DFT results

| formula | space group | case | functional | remark | result |
|---|---|---|---|---|---|
| aluminium diboride | P6/mmm, hexagonal | chromium-on-aluminum substitution (CrAl), 12.5% Cr-doped | GGA-PBEsol | doubtful | net spin moment of the cell 1.23 μB; largest spin moment on one atom 1.051 μB |
| scheelite-type strontium molybdate(VI) | - | rhodium-on-molybdenum substitution (RhMo), 25% Rh-doped | r2SCAN+rVV10 | - | net spin moment of the cell 1 μB; largest spin moment on one atom 0.382 μB |
| ScBi3S6 | R-3 | P substituting for S (site 2 of 2), 1 in 24 | r2SCAN+D3(BJ) | - | net spin moment of the cell 1 μB; largest spin moment on one atom 0.447 μB |
| CaOBr | - | Se substituting for Br in a sheet, 1 in 8 | r²SCAN | - | net spin moment of the cell 1 μB; largest spin moment on one atom 0.695 μB |
| silver fluoborate | Cmcm, orthorhombic | oxygen-on-fluorine substitution (OF) (site 1 of 2), substituted fraction x = 1/24 | WC | - | net spin moment of the cell 1 μB; largest spin moment on one atom 0.367 μB |
| ScIn2Al3N6 | Cm | Hg substituting for Al (site 2 of 3), 1 in 9 | SOGGA11 | - | net spin moment of the cell 0.990 μB; largest spin moment on one atom 0.203 μB |
| MgCd2Zn3Se6 | P3m1, trigonal | neutral missing cadmium atom (VCd) (site 2 of 2), 36-atom host supercell | GGA-PBEsol | doubtful: the moment doesn't fit the electron count, so bands are partly filled on this k-mesh | net spin moment of the cell 0.546 μB; largest spin moment on one atom 0.064 μB |
| Ag2HgO4 | I4_1/a, tetragonal | neutral missing silver atom (VAg), 28-atom host supercell | PBEsol+SOC | - | net spin moment of the cell 2.967 μB; largest spin moment on one atom 0.416 μB; largest orbital moment on one atom, in size 0.051 μB |
| MgCd2Zn3Te6 | Pmm2, orthorhombic | neutral missing zinc atom (VZn) (site 3 of 3), 24-atom host supercell | vdW-DF2 | doubtful | net spin moment of the cell 0.291 μB; largest spin moment on one atom 0.057 μB |
| AlHfNbO6 | P4_2nm, tetragonal | nitrogen-on-oxygen substitution (NO) (site 1 of 3), 8.33% N-doped | GGA-PBEsol | - | net spin moment of the cell 1 μB; largest spin moment on one atom 0.618 μB |
| CaF2 | Fm-3m | O substituting for F, 6.25% O | r2SCAN+D4 | - | net spin moment of the cell 1 μB; largest spin moment on one atom 0.881 μB |
| chalcopyrite-type CuPN2 | - | molybdenum-on-phosphorus substitution (MoP), 6.25% Mo-doped | r²SCAN | - | net spin moment of the cell 1 μB |
| Pb6CdTe7 | I4/mmm, tetragonal | silver-on-lead substitution (AgPb) (site 2 of 3), substituted fraction x = 1/12 | r2SCAN+rVV10 | doubtful: the moment doesn't fit the electron count, so bands are partly filled on this k-mesh | net spin moment of the cell 0.600 μB; largest spin moment on one atom 0.154 μB |
| Ga3P2As | C2/m | neutral Ga vacancy (next to 1 Ga and 3 P), 36-atom cell | PBEsol+D3 | doubtful | net spin moment of the cell 0.318 μB; largest spin moment on one atom 0.035 μB |
| K3CaHP2O8 | C2/m, monoclinic | neutral missing calcium atom (VCa), 60-atom host supercell | MS-B86bl | - | net spin moment of the cell 2 μB; largest spin moment on one atom 0.216 μB |
| W2V2S7Se | P1, triclinic | antimony-on-vanadium substitution (Sb(V)) (site 1 of 2), substituted fraction x = 1/4 | HISS | - | net spin moment of the cell 3.922 μB; largest spin moment on one atom 1.467 μB |
| Na4HF3 | Pm-3m, cubic | calcium-on-sodium substitution (CaNa) (next to 4 F and 2 H), substituted fraction x = 1/16 | r2SCAN+D3(BJ)-ATM | doubtful | net spin moment of the cell 0.001 μB; largest spin moment on one atom 0.000 μB |
| Li2MnBr5 | Cm, monoclinic | nickel-on-manganese substitution (NiMn), substituted fraction x = 1/4 | r²SCAN | - | net spin moment of the cell 3 μB; largest spin moment on one atom 3.864 μB |
| InCuFe2Se4 | I-42m, tetragonal | neutral indium interstitial (In(i)), 32-atom host supercell | LDA | doubtful | net spin moment of the cell 0.404 μB; largest spin moment on one atom 2.856 μB |
| RbC2N2I3 | Pmmn, orthorhombic | neutral missing nitrogen atom (VN), 32-atom host supercell | mBEEF | - | net spin moment of the cell 1 μB |
| Rb2NiAs2 | Cmcm, orthorhombic | neutral missing rubidium atom (VRb) (16-fold site), 30-atom host supercell | optB88-vdW | - | net spin moment of the cell 1 μB; largest spin moment on one atom 0.229 μB |
| Zn7SSe6 | Imm2 | neutral Zn vacancy (site 4 of 4), 28-atom cell | LDA | doubtful | net spin moment of the cell 0.203 μB; largest spin moment on one atom 0.092 μB |
| TiIrCoSi | F-43m, cubic | magnesium-on-titanium substitution (MgTi), 25% Mg-doped | WC | not the ground state | net spin moment of the cell 6 μB; largest spin moment on one atom 1.209 μB |
| Sr2HfS4 | Pbam, orthorhombic | fluorine-on-sulfur substitution (FS) (next to 2 Hf), substituted fraction x = 1/16 | r²SCAN | doubtful | net spin moment of the cell 0.333 μB; largest spin moment on one atom 0.047 μB |